First-principles data

Formula	Symmetry	Functional	Result
Cs$_5$CuAs$_2$	R$\bar{3}$m	DFT-PBEsol	electron effective mass m* 0.42 m0
Ta$_5$NbRu$_2$	I4/mmm	HISS	density of states within about 0.4 eV of the Fermi energy 0.339 states/eV per atom; G$_{VRH}$ 122.1 GPa; aggregate Young's modulus Y (VRH) 315.6 GPa; highest Γ-point phonon frequency of the simulation cell 255.8 cm-1; excess enthalpy over a mechanical mixture of P4/mmm Ta$_3$Ru and P4/mmm Nb$_3$Ru -13.97 meV/atom; Poisson's ratio ν$_H$ in the Hill approximation 0.292